Within r²SCAN, Ga-site Al (Al_Ga) in Zr4GaSb (P4/mcc, tetragonal) (1 out of 4) is found to have a substitution energy E_sub of 0.48 eV.

Within MS1, Ir substituting for Hg in cinnabar-type HgSe (P3221) (1 in 12) (remark: doubtful: it includes the strain energy of another functional's geometry) is found to have a substitution energy E_sub of 1.75 eV.

Within r²SCAN, Ga substituting for B in CuHg2BSe4 (I-4) (1 in 5) is found to have a substitution energy E_sub of -1.46 eV.

Within GGA-PBEsol, O-site Se (Se_O) in MgHOF (Pnma, orthorhombic) (1 out of 8) is found to have a substitution energy E_sub of 5.11 eV.

Pd-site Hf (Hf_Pd) in B2 PdAl (1 out of 16) was studied in GGA-PBEsol (remark: doubtful), where its substitution energy E_sub equals 2.32 eV.

Within PET-MAD-S 1.6 (machine-learned potential), Ga-site Si (Si_Ga) in Rh2Ga2Ge (P-3m1, trigonal) (1 out of 12) is found to have a substitution energy E_sub of 0.05 eV.

Sr-site Ca (Ca_Sr) (site 2 of 2) in Sr2ZnAl3 (Cm, monoclinic) (1 out of 8) was studied in r²SCAN, where its substitution energy E_sub equals -0.07 eV.

Ti-site W (W_Ti) in CrTi2Ge2 (P4/mbm, tetragonal) (1 out of 12) was studied in GGA-PBEsol, where its substitution energy E_sub equals 1.83 eV.